Simulation summary

GaAs:P (F-43m, N_P = 3.4×10²⁰ cm⁻³, 1.56% of As sites), periodically repeated neutral dopants, lattice constants fixed at the undoped r2SCAN values, no SOC by LAK on r2SCAN geometries (remark: not checked against measurements) → conduction electron group velocity as a fraction of the undoped band's at the filling level for one electron per dopant atom, corrected for folding by the dopant superlattice 1, fraction of spectral weight remaining in the unfolded conduction band at the one-electron-per-dopant filling level 100 %, phosphorus admixture in the conduction band at the level reached if each dopant gave one electron 0.9 %, CB weight on replaced host atom (undoped, at EF for n = N_dopant) 0.6 %
monoclinic gallium oxide, Se replacing O, charge +2, on the O site with 3 Ga at 1.84 to 1.94 Å, atom: Se with 1 O at 1.86 Å and 3 Ga at 2.35 to 2.68 Å, part of the defect by HSE06 ΔSCF on r2SCAN geometries (remark: such values missed their lab check, which had only other elements) → ΔEB(Se 3d) relative to Se_O (q = 0) 2.74 eV
a-InGaZnO4 model prepared by cooling at 3 K/ps, 14 O atoms (those within 4 Å of the defect) at an O vacancy (charge +2; the missing O was bonded to 2 In and 1 Ga; nearest metals In at 2.0 Å, Ga at 2.1 Å, Ga at 2.5 Å, In at 2.7 Å and Ga at 3.3 Å) by r2SCAN (remark: not checked against measurements; a learned potential made the glass; without the cell's charged background, about 0.2 eV higher per unit of positive charge) → mean O 1s ΔBE (initial state, same atoms, defective minus defect-free) 0.10 eV
SiH2I2* → SiHI2* + H* over Si-terminated NiSi2(111) in the presence of 1.7 PF3 per nm², periodic surface cell of 1.15 square nanometres by optB88-vdW//rev-vdW-DF2 (remark: the same calculation in rev-vdW-DF2 missed its lab check on clean surfaces' barriers; any barrier to entering the layer is left out) → ETS − E(gas-phase reactant) -0.08 eV
gas-phase abstraction Cu(hfac)(cod) + H → Cu(cyclo[CH2CH2CHCHCH2CHCHCH])(hfac) + H2, cod: 1,5-cyclooctadiene, hfac: hexafluoroacetylacetonate by transition-state theory with Eckart tunneling on ωB97M-V//ωB97X-D3(BJ) (remark: not checked against measurements) → log₁₀[k∞(100 °C)/(cm³ molec⁻¹ s⁻¹)] -13.4, log₁₀[k∞(200 °C)/(cm³ molec⁻¹ s⁻¹)] -12.9, log₁₀[k∞(300 °C)/(cm³ molec⁻¹ s⁻¹)] -12.5, log₁₀[k∞(400 °C)/(cm³ molec⁻¹ s⁻¹)] -12.2
clean AlAs(001)-c(4×4)β surface, reaction PH3(g) → PH2* + H* (dissociative adsorption) at the two atoms of one dimer (bare As and bare As), middle dimer of its block, 1.28 nm² cell by r2SCAN+rVV10 (remark: other bonds change too) → Δμz (outward), adsorbed-product state minus pre-step surface 0.27 e Å
interstitial H near the interface of HfO2/SiO2 on Si0.75Ge0.25(001) strained to Si, 0.1 Å into the Si0.75Ge0.25 from interface 1, the upper (001) face of Si0.75Ge0.25 against SiO2, bonded to 1 Ge + 1 Si at charge +1, bonded to 1 Si at charge -1 by HSE06 (remark: one site in one model; this method missed its lab check) → effective Hubbard correlation energy U of the defect at charge 0 0.20 eV
Mo((CH3)3CN)2 adsorbate on the Si-terminated Mo5Si3(110) slab by optB88-vdW//rev-vdW-DF2 (remark: the same calculation in rev-vdW-DF2 missed its lab check) → formation energy referenced to solid Mo and gas-phase CH4, NH3 and H2 4.06 eV
bilayer of GaSe-type GaInSe2 (Se-Ga-In-Se from the bottom) on SnSe2 in AbC BccB stacking, stacking sequence read from the bottom up, capital letters denote anions, lattice-matched by strain by optB86b-vdW (remark: not checked against measurements) → VBM relative to the vacuum level above -6.068 eV, CB edge position vs. top vacuum level -5.590 eV
*HCO → *CH + *O on the Hf/N-terminated HfN(100) facet by r2SCAN+rVV10//rev-vdW-DF2 (remark: the same calculation in rev-vdW-DF2 missed its lab check) → activation energy from the adsorbed reactant 1.31 eV
NbN (niobium nitride) (P-6m2, no. 187), Fe diffusion by exchange with a vacancy, N-site substitutional–vacancy pair, vacancy also on the N site by RPBE on r2SCAN geometries (remark: not checked against measurements; activation energies built on it missed their lab check) → in-plane migration barrier, (001) plane 3.12 eV, upper bound on the 3D migration barrier 4.94 eV, E_saddle,max (solute hops) − E_min (solute–vacancy pair) 2.04 eV
zincblende cadmium telluride (F-43m, no. 216), Tc replacing Cd, total magnetic moment 4 μB for q = +1 and 5 μB for q = 0 by r2SCAN + one-dimensional multiphonon theory with HSE06 coupling (remark: the spin is unsure; other routes probably dominate; such values missed their lab check badly, and real capture can be far faster) → electron-capture cross section of the +1 charge state at 300 K, direct multiphonon process 5.2e-24 cm²